First-principles data

Crystal & Space group & Case & Theory & Remark & Substitutional energy [eV] \\
\hline
platinum indium phosphide (Pt$_8$In$_2$P) & Cmmm & Sn$_{\mathrm{In}}$, 1 out of 6 & r²SCAN+D3(BJ)-ATM & - & 0.14 \\
lanthanum indium germanide (La$_2$InGe$_2$) & P4/mbm & Ga$_{\mathrm{In}}$, 1 out of 6 & r²SCAN & - & 0.32 \\
vanadium aluminum carbide (V$_3$Al$_2$C) & P4$_1$32 & Cd$_{\mathrm{Al}}$, 1 out of 8 & r²SCAN & - & 1.40 \\
Zr2Si & I4/mcm & Ti substituting for Zr, 1 in 16 & PBEsol & - & 0.41 \\
V$_7$Ir intermetallic & I4/mmm & Mo$_{\mathrm{V}}$ (site 2 of 3), 1 out of 28 & HSE06 & doubtful: it includes the strain energy of another functional's geometry & -0.13 \\
SrHfO3 & Cmcm & Re substituting for Sr (8-fold site), 1 in 8 & r²SCAN & doubtful: the cell's symmetry or starting geometry may have kept it from a lower structure & 9.40 \\
β′-MoO$_3$ & P2$_1$/c & Sn$_{\mathrm{Mo}}$ (site 1 of 2), 1 out of 8 & PBEsol & - & 5.67 \\
HgZn$_7$SeTe$_7$ & Pm & I$_{\mathrm{Te}}$ (site 3 of 7), 1 out of 14 & PBEsol & - & 0.74 \\
In$_6$P$_2$As$_3$Sb & P3m1 & Sn$_{\mathrm{P}}$ (site 1 of 2), 1 out of 6 & PBEsol & doubtful & 0.38 \\
Sn3S3Se2Te & P1 & I substituting for Te, 1 in 4 & SG4 & doubtful: it includes the strain energy of another functional's geometry & -0.70 \\
In$_6$GaBi intermetallic & P4/mmm & Sn$_{\mathrm{In}}$ (next to 4 Ga and 8 In), 1 out of 24 & vdW-DF3-opt1 & doubtful: it includes the strain energy of another functional's geometry & 0.22 \\
titanium iron phosphide (TiFeP) & P-62m & Se$_{\mathrm{P}}$ (next to 3 Fe and 6 Ti), 1 out of 9 & PET-OMat-S (machine-learned potential) & - & 1.54 \\
SrLaAg$_{10}$ intermetallic & Pmmm & Au$_{\mathrm{Ag}}$ (site 2 of 5), 1 out of 20 & r²SCAN & - & -0.51 \\
Y$_2$PTe & R3m & La$_{\mathrm{Y}}$ (3-fold site), 1 out of 14 & vdW-DF3-opt1 & doubtful: it includes the strain energy of another functional's geometry & 0.22 \\
nickel tantalum oxide (NiTa$_2$O$_6$) & P4$_2$/mnm & P$_{\mathrm{Ni}}$, 1 out of 4 & r²SCAN+rVV10 & - & 1.96 \\
CaTlTeI & - & Se substituting for I in a sheet, 1 in 9 & r²SCAN+D3(BJ) & - & 2.06 \\